gaseous RuBr3, name: ruthenium tribromide
functional: ωB97M-V//ωB97X-D3(BJ)
remark: not checked against measurements; a ground state's spin is unsure
adiabatic ionisation energy: 9.30 eV

initially bare InP(110), after adsorbing 0.7 HF per nm², 1.47 nm² cell
functional: r2SCAN+rVV10
remark: from a provisional projection
mean ICOHP of the intact P–In back bonds before modification, for surface P bonded to 1 H of the added atoms: -4.80 eV
mean ICOHP of remaining phosphorus–indium back bonds after the modification at surface P attached to 1 added H: -4.25 eV

SiCl3 adsorbed on α-cristobalite SiO2(101) with 4.9 single silanols per nm², coverage 0.61 per nm², intact
functional: r2SCAN+rVV10
length of the shortest O-H···Cl H-bond, measured from the surface H atom to the acceptor: 2.50 angstrom
largest change in Si-Cl bond length on adsorption: 0.033 angstrom

the gas-phase dissociation AgMe⁺ → Ag⁺ + CH3
functional: ωB97M-V//ωB97X-D3(BJ)
remark: not checked against measurements
energy of dissociation at 0 K: 1.02 eV

β-Si3N4(0001) with NH2 and NH coverages of 6.0 and 6.0 nm⁻², etch step (*N)2(*NH)Si(SH) + H2O(g) → (*N)2Si(OH)(SH)···*NH2 (H2O adding across the Si-N back bond (to *NH)), 1.50 nm² cell
functional: transition-state theory on HSE06-D3(BJ)//r2SCAN+rVV10
remark: r2SCAN+rVV10 missed its lab check on barriers
base-10 logarithm of the reaction rate in s⁻¹ per unoccupied site, starting from the gaseous reactant at 1 Torr and 25 °C: -22.9
base-10 logarithm of the reaction rate in s⁻¹ per unoccupied site, starting from the gaseous reactant at 1 Torr and 250 °C: -12.4
base-10 logarithm of the reaction rate in s⁻¹ per unoccupied site, starting from the gaseous reactant at 1 Torr and 600 °C: -6.7
log10 of the rate constant in s⁻¹ for reaction from the adsorbed state at 25 °C: -18.4
log10 of the rate constant in s⁻¹ for reaction from the adsorbed state at 250 °C: -5.5
log10 of the rate constant in s⁻¹ for reaction from the adsorbed state at 600 °C: 1.4

ferroelectric o-phase (Pca21) ZrO2 (111) layer between two grounded N-terminated WN (0001) contacts, 6 cation planes thick, NiAs-type WN strained to fit the film, abrupt single-domain model, polarization counted from cubic fluorite
functional: r2SCAN+rVV10
remark: not checked against measurements
mean out-of-plane polar cation–anion displacement δz in the bulk crystal: 0.17 angstrom

Si(110)-Cl surface, reaction SiH4(g) + Cl* → SiH3* + HCl(g) (exchange with a surface group; the two bonds swap partners) at a surface Si atom, 1.25 nm² cell
functional: rev-vdW-DF2//r2SCAN+rVV10
remark: not checked against measurements; includes the strain of a crowded layer
E_ads of the unreacted molecule (negative = bound): -0.16 eV
E_rxn (separated products vs. separated reactants): 0.59 eV
energy of the adsorbed products relative to the separated reactants, before desorption: 0.41 eV
desorption energy E_des (gaseous product): 0.18 eV

amorphous HfO2 with 6.7×10¹⁴ OH/cm², reaction OH* + MeSO3H → O3SMe* + H2O (MeSO3H = methanesulfonic acid), 1.19 nm² cell
functional: HSE06-D3(BJ)//r2SCAN+rVV10
remark: not checked against measurements; one patch of a glass that a learned potential made; other bonds change too
reaction energy including product desorption, relative to the separated reactants: -0.24 eV
desorption energy E_des of the gas-phase product: 1.95 eV

reaction CHC(C)O* + O* → CC(C)O* + OH* on the Mo(321) surface
functional: r2SCAN+rVV10//rev-vdW-DF2
remark: the same calculation in rev-vdW-DF2 missed its lab check
ETS − EIS, with the reactants adsorbed separately as the initial state: 1.98 eV

amorphous Al2O3 with 7.2 OH per nm², reaction O-H* + Si(nPr)Cl3 → O-Si(nPr)Cl2* + HCl (Si(nPr)Cl3 = trichloro(propyl)silane), 1.11 nm² cell, gas at 10 Pa
functional: transition-state theory on ωB97M-V//r2SCAN+rVV10
remark: not checked against measurements; one patch of a glass that a learned potential made; other bonds change too; the slab has a lower form
Arrhenius activation energy for product desorption into the gas phase at 250 °C: 0.34 eV
log10(k_des/s⁻¹) of the gaseous product at 250 °C: 11.9

gas-phase reaction InCl2(OEt) → InCl(OEt) + Cl
functional: ωB97M-V//PBE0-D3(BJ)
remark: not checked against measurements
reaction enthalpy for bond cleavage at 298 K: 367.3 kJ mol⁻¹
ΔG_rxn at 298 K and 1 bar: 327 kJ mol⁻¹
ΔG_rxn at 500 K and 1 bar: 299 kJ mol⁻¹
ΔG_rxn at 700 K and 1 bar: 270 kJ mol⁻¹

amorphous Y2Si2O7, reaction Si-O + H2O → Si-OH + H-O of one molecule with one Si-O bond, at one 1.7 Å bond picked for a low product, with the attacked Si bonded to 4 O, and the leaving O to 2 Si and 1 Y at angles of 128° and 139° to the bond
functional: r2SCAN on r2SCAN+rVV10 geometries
remark: the same calculation in r2SCAN+rVV10 missed its lab check on reaction energies; a learned potential made the glass; other bonds change too; the search is unsure in glasses with a metal
net reaction energy E_rxn (reference: molecule in vacuum and empty glass matrix, negative values favorable): -0.81 eV

gas-phase dissociative ionization e⁻ + Mg(OH)(OtBu) → Mg(OH) + OtBu⁺ (rearranged) + 2 e⁻
functional: r2SCAN-D4//ωB97X-D3(BJ)
remark: not checked against measurements
0 K thermochemical threshold energy: 9.80 eV

HfO2 (polar orthorhombic, No. 29) doped with Al and Ta on 6.25% and 6.25% of the cation sites respectively, (001) film at -2% biaxial strain, one quasi-random Hf28Al2Ta2O64 cell, single domain, axis 1 the long one and 3 along the polarization as counted from fluorite
functional: r2SCAN meta-GGA
remark: not checked against measurements
second-order elastic constant C44: 98 GPa
second-order elastic constant C55: 97 GPa
second-order elastic constant C66: 136 GPa

non-polar orthorhombic (Pbcn) HfO2 with La on 3.12% of the cation sites and Nb on 3.12% of the cation sites, stress-free, one quasi-random Hf30LaNbO64 cell
functional: r2SCAN meta-GGA
remark: not checked against measurements
relative energy with respect to the ferroelectric Pca2_1 phase: 12.2 meV per formula unit

β-Ga2O3:Cl (C2/m, [Cl] = 9.5×10²⁰ cm⁻³, on 1.67% of O sites), periodic array of neutral dopants, site beside 3 Ga (1 of them tetrahedral), at the undoped r2SCAN lattice, no spin-orbit coupling
functional: HSE06 on r2SCAN geometries
remark: this method missed its lab check
EF − EV: 5.113 eV
shift of the absorption edge to higher energy: 0.977 eV
electron optical effective mass: 0.407 m_e
ħω_p: 1.79 eV

CCHCH(O)CHCC adsorbed on Ru(10-11)
functional: RPBE//rev-vdW-DF2
remark: the same calculation in rev-vdW-DF2 missed its lab check
E_form (ref. CH4(g), H2O(g), H2(g)): 8.14 eV

NiAl [Pm-3m], in compression along [111], other stresses relaxed
functional: r2SCAN meta-GGA
remark: past the first instability in r2SCAN
separation of the nickel–aluminum neighbours most extended by the load at 12% applied compressive strain: 2.501 angstrom
separation of the nickel–aluminum neighbours most extended by the load at 14% applied compressive strain: 2.505 angstrom
separation of the nickel–aluminum neighbours most extended by the load at 16% applied compressive strain: 2.510 angstrom
separation of the nickel–aluminum neighbours most extended by the load at 18% applied compressive strain: 2.517 angstrom
separation of the nickel–aluminum neighbours most extended by the load at 20% applied compressive strain: 2.525 angstrom
separation of the nickel–aluminum neighbours most extended by the load at 22% applied compressive strain: 2.532 angstrom

atomic H adsorbed on bare tetragonal W2N(001), of the β-Mo2N type, coverage 0.68 per nm²
functional: rev-vdW-DF2
remark: the surface is metastable, as it has a lower form
shortest bond from adsorbate H to surface W: 1.75 angstrom

TiO2:Zr (rutile, 1 Zr_Ti in 8 f.u.), (001) film at +2% biaxial strain, space group C2
functional: r2SCAN+rVV10
remark: not checked against measurements
normalised weight w_O at the valence band edge: 0.96
Ti contribution to the conduction band minimum: 0.95

gaseous Hf(NMe2)2(OEt), name: bis(dimethylamido)(ethoxo)hafnium
functional: binary-encounter-Bethe (BEB) theory on Hartree-Fock orbitals with an ωB97M-V threshold
remark: not checked against measurements; Hartree-Fock's electronic state may differ from DFT's
total ionisation cross section σ_ion for 8 eV electrons: 0.759 Å²
total ionisation cross section σ_ion for 10 eV electrons: 1.52 Å²
total ionisation cross section σ_ion for 12 eV electrons: 2.57 Å²
total ionisation cross section σ_ion for 15 eV electrons: 4.83 Å²
total ionisation cross section σ_ion for 20 eV electrons: 10.3 Å²
total ionisation cross section σ_ion for 30 eV electrons: 18.5 Å²

non-crystalline InGaZnO4, O atom (bonded to 1 In, 1 Ga and 2 Zn at 1.99 to 2.23 Å), defect-free, quenched sample 7
functional: r2SCAN meta-GGA
remark: such values missed their lab check; a learned potential made the glass
¹⁷O C_Q: 1.66 MHz
quadrupole asymmetry parameter η: 0.83

wurtzite Ga0.75Sc0.25N with 33.3% Al on the cation sublattice, stress-free, one quasi-random Ga20Al16Sc12N48 cell, single domain
functional: r2SCAN+rVV10
frozen-ion piezoelectric stress coefficient e33: -0.73 C m⁻²
ion-relaxation contribution to e33: 2.56 C m⁻²
clamped-ion elastic stiffness constant c33: 387 GPa

amorphous Ga-Zn oxide (Ga:Zn = 1:2), O atom (bonded to 4 Zn; 2.94 Å from the defect) at an O vacancy holding one H (charge +1; as H on metal; the missing O was bonded to 4 Zn; nearest metals Zn at 1.8 Å, Zn at 2.0 Å, Zn at 2.5 Å, Zn at 3.0 Å and Ga at 3.0 Å)
functional: r2SCAN meta-GGA
remark: such values missed their lab check; a learned potential made the glass
¹⁷O C_Q: 2.28 MHz
quadrupole asymmetry parameter η: 0.15

4H-carborundum, interstitial Zn (Zn_i)
functional: r2SCAN meta-GGA
zinc Bader net charge at a total defect charge of +2: 0.85 e
zinc Bader net charge at a total defect charge of 0: 0.65 e

GaN(0001) with three OH and one H2O per four surface Ga atoms (one adsorbate on each), band of the O-H stretch of hydrogen-bonded OH bonded to Ga (one mode per cell), 1.0 nm² cell
functional: DFT (PBEsol)
remark: the slab has an unscreened polarization field
harmonic wavenumber: 3473 cm^-1

gas-phase dissociative ionization e⁻ + ZnCl(hmds) → Zn(hmds) + Cl⁺ + 2 e⁻, hmds: bis(trimethylsilyl)amido
functional: ωB97M-V//ωB97X-D3(BJ)
remark: not checked against measurements
0 K thermochemical threshold energy: 17.63 eV

single nitrogen adatom on bare TiN(111) ending in Ti
functional: transition-state theory on r2SCAN+rVV10 with rev-vdW-DF2's prefactor
remark: this method missed its lab check on barriers; the program warned about an electronic state; the slab's magnetism may be an artefact
single-path hopping rate in the most favourable direction at 25 °C: 0.075 s⁻¹
single-path hopping rate in the most favourable direction at 100 °C: 51 s⁻¹
single-path hopping rate in the most favourable direction at 250 °C: 87000 s⁻¹
single-path hopping rate in the most favourable direction at 400 °C: 5.4e+06 s⁻¹

amorphous indium gallium zinc oxide with an atomic ratio of In:Ga:Zn = 4:1:1, metal atom (of those within 4 Å) whose 1s level changes most at an O vacancy (charge +2)
functional: LAK on r2SCAN geometries
remark: such values missed their lab check, which had only other elements; a learned potential made the glass; most sites include a lasting rearrangement of the glass
mean abs(C_Q) of ¹¹⁵In over 13 sites where the atom is In: 229 MHz
min abs(C_Q) for ¹¹⁵In over 13 sites where that atom is In: 92 MHz
max abs(C_Q) for ¹¹⁵In over 13 sites where that atom is In: 382 MHz
spread (1 s.d.) in the absolute value of the nuclear quadrupole coupling constant C_Q of ¹¹⁵In among 13 sites where the atom is indium: 84 MHz

ferroelectric lithium metatantalate [R3c], substitutional P impurity at the O site (P_O)
functional: r2SCAN with HSE06 band edges
remark: the host's gap is unsure; this method missed its lab check
charge-state transition level (+5/+3) referenced to the VBM: 3.08 eV
charge-state transition level (+5/+3) under the CBM: 2.36 eV
charge-state transition level (+3/-1) referenced to the VBM: 3.94 eV
charge-state transition level (+3/-1) under the CBM: 1.49 eV

Si-Si bond scission (Si cluster model: SiH2(SiH3)-SiH3, etchant: HF + H3O⁺, solvent: water), 3 further explicit waters, etchant at 1 mol/L, its parts already together, direct path with no adduct
functional: r2SCAN-D4/SMD//B3LYP-D4
remark: this method missed its lab check; the change with temperature is unreliable
per-bond log10 TST rate (rate in s⁻¹) for 1 M preassociated etchant at T = 80 °C: -9.1

two-Si-backed N dangling-bond trap near the Si3N4-on-Si(001) interface, 3.1 Å into the amorphous Si3N4 from interface 1, total charge 0, reaction: N• + H2 → N-H + H
functional: HSE06 + transition-state theory with a kT/h prefactor
remark: one path at one site in one model; the products have a lower arrangement; not checked against measurements
log10 k_−1 (k_−1 in s⁻¹, reverse step, ZPE-corrected) at 125 °C: 6.1
log10 k_−1 (k_−1 in s⁻¹, reverse step, ZPE-corrected) at 400 °C: 9.1